Calculated properties

binary-encounter-Bethe (BEB) theory on G0W0 levels//ωB97X-D3(BJ) predicts that gaseous CoCl(NH2) (name: amidochlorocobalt) (remark: not checked against measurements) has a peak total electron-impact ionization cross section of 9.65 Å² and an electron energy at the peak of the ionization cross section of 85 eV. binary-encounter-Bethe (BEB) theory on G0W0 levels//ωB97X-D3(BJ) predicts that gaseous Se(NEtMe)2 (name: bis(ethylmethylamido)selenium) (remark: this method missed its lab check) has a peak total electron-impact ionization cross section of 27.6 Å². binary-encounter-Bethe (BEB) theory on G0W0 levels//ωB97X-D3(BJ) gives gaseous SF5Br (name: bromopentafluorosulfur) (remark: this method missed its lab check) a peak total electron-impact ionization cross section of 11.8 Å². binary-encounter-Bethe (BEB) theory on Hartree-Fock orbitals with an ωB97M-V threshold gives gaseous SnH2(NH2) (name: amidodihydridotin) (remark: this method missed its lab check) a peak total electron-impact ionization cross section of 7.61 Å². binary-encounter-Bethe (BEB) theory on G0W0 levels//ωB97X-D3(BJ) gives gaseous SnH3(hmds) (name: (bis(trimethylsilyl)amido)trihydridotin) (remark: this method missed its lab check) a peak total electron-impact ionization cross section of 33.8 Å². binary-encounter-Bethe (BEB) theory on Hartree-Fock orbitals with an ωB97M-V threshold gives gaseous CaMe2 (name: dimethylcalcium) (remark: this method missed its lab check) a peak total electron-impact ionization cross section of 11.3 Å². binary-encounter-Bethe (BEB) theory on G0W0 levels//ωB97X-D3(BJ) predicts that gaseous MoO(NMe2) (name: (dimethylamido)oxomolybdenum) (remark: not checked against measurements) has a peak total electron-impact ionization cross section of 15.8 Å² and an electron energy at the peak of the ionization cross section of 75 eV. binary-encounter-Bethe (BEB) theory on G0W0 levels//ωB97X-D3(BJ) predicts that gaseous RhBr(CO) (name: bromo(carbonyl)rhodium) (remark: not checked against measurements) has a peak total electron-impact ionization cross section of 13.3 Å² and an electron energy at the peak of the ionization cross section of 72 eV. binary-encounter-Bethe (BEB) theory on G0W0 levels//ωB97X-D3(BJ) gives gaseous Zn(Me-amd)2 (name: bis(N,N'-dimethylacetamidinato)zinc) (remark: this method missed its lab check) a peak total electron-impact ionization cross section of 34.5 Å². binary-encounter-Bethe (BEB) theory on Hartree-Fock orbitals with an ωB97M-V threshold predicts that gaseous SiH2I2 (name: diiodosilane) (remark: this method missed its lab check) has a peak total electron-impact ionization cross section of 14.1 Å². binary-encounter-Bethe (BEB) theory on G0W0 levels//ωB97X-D3(BJ) predicts that gaseous IrMeF2 (name: difluoro(methyl)iridium) (remark: not checked against measurements) has a peak total electron-impact ionization cross section of 11.5 Å² and an electron energy at the peak of the ionization cross section of 88 eV. binary-encounter-Bethe (BEB) theory on G0W0 levels//ωB97X-D3(BJ) predicts that gaseous MoH2F3 (name: trifluorodihydridomolybdenum) (remark: not checked against measurements) has a peak total electron-impact ionization cross section of 9.04 Å² and an electron energy at the peak of the ionization cross section of 102 eV. binary-encounter-Bethe (BEB) theory on Hartree-Fock orbitals with an ωB97M-V threshold predicts that gaseous InMe(OH2) (name: aqua(methyl)indium) (remark: this method missed its lab check) has a peak total electron-impact ionization cross section of 10.3 Å². binary-encounter-Bethe (BEB) theory on Hartree-Fock orbitals with an ωB97M-V threshold predicts that gaseous Mg(thd)2 (name: bis(2,2,6,6-tetramethyl-3,5-heptanedionato)magnesium) (remark: this method missed its lab check) has a peak total electron-impact ionization cross section of 59.4 Å². binary-encounter-Bethe (BEB) theory on G0W0 levels//ωB97X-D3(BJ) gives gaseous GeFBr (name: bromofluorogermylene) (remark: this method missed its lab check) a peak total electron-impact ionization cross section of 8.58 Å². binary-encounter-Bethe (BEB) theory on Hartree-Fock orbitals with an ωB97M-V threshold predicts that gaseous TeCl(OMe) (name: chloro(methoxo)tellurium) (remark: this method missed its lab check) has a peak total electron-impact ionization cross section of 11.9 Å².